First-principles data

When Zr$_{Si}$-O$_{i}$ in alpha-quartz silicon dioxide in #154 (charge +1, spin 1/2, about C1 symmetry, nucleus: Si with 4 O at 1.60 to 1.63 Å, 4.16 Å from the atom with the most spin) is calculated with hybrid DFT (HSE06) (remark: the isotropic part lacks core polarization), the isotropic HFCC of ²⁹Si is -0.08 MHz and the axial component b of the ²⁹Si hyperfine tensor (A∥ = a + 2b) is -0.22 MHz. When W$_{Si}$ in diamond cubic silicon in #227 (charge -1, spin 1/2, about D2d symmetry, nucleus: Si with 3 Si at 2.35 to 2.36 Å and 1 W at 2.41 Å, 2.41 Å from the atom with the most spin, mean of 4 alike) is calculated with r2SCAN on HSE06 geometries (remark: the isotropic part lacks core polarization), the isotropic HFCC of ²⁹Si is 35.4 MHz and the axial component b of the ²⁹Si hyperfine tensor (A∥ = a + 2b) is 0.24 MHz. When Si on Hf's site next to Si on Hf's site in HfO2 in Pca21 (charge -1, spin 1/2, about C1 symmetry, nucleus: Si with 6 O at 1.79 to 1.87 Å, part of the defect, 3.12 Å from the atom with the most spin) is calculated with DD-PBE0 on HSE06 geometries (remark: this charge is never the stable one; the electron may be partly the host's own; the isotropic part lacks core polarization), the isotropic HFCC of ²⁹Si is -39.0 MHz and the axial component b of the ²⁹Si hyperfine tensor (A∥ = a + 2b) is -1.91 MHz. We ran DD-PBE0 on HSE06 geometries on Be on C's site in 4H-SiC in P63mc (4H polytype, charge +1, spin 3/2, on the quasi-cubic site of C, about C3v symmetry, nucleus: Si with 3 C at 1.87 Å and 1 Be at 2.10 Å, 2.1 Å from the atom with the most spin, mean of 3 alike) (remark: this charge is never the stable one; the isotropic part lacks core polarization) and found that its isotropic HFCC of ²⁹Si is -28.6 MHz and its axial component b of the ²⁹Si hyperfine tensor (A∥ = a + 2b) is -12.1 MHz.